{"formula": "CaRuIrSi2(100) slab", "sg": "#119", "case": "film thickness 8.2 Å", "xc": "DFT (LDA)", "average DOS within approximately ±0.2 eV of the Fermi level [states/eV per atom]": 0.605}
{"formula": "Ti3Sn", "sg": "Cmcm", "case": "(010) surface, 10.4 Å film", "xc": "HSEsol", "average DOS within approximately ±0.2 eV of the Fermi level [states/eV per atom]": 0.869}
{"formula": "CsPrS2", "sg": "#166", "xc": "DFT-HSE06", "average DOS within approximately ±0.2 eV of the Fermi level [states/eV per atom]": 0.659, "DOS spin polarization near E_F [%]": 100, "largest atomic spin magnetic moment [Bohr magnetons]": 2.031}
{"formula": "La2RhAs2(11-20) slab", "sg": "#194", "case": "film thickness 8.5 Å", "xc": "HSE12", "average DOS within approximately ±0.2 eV of the Fermi level [states/eV per atom]": 0.436}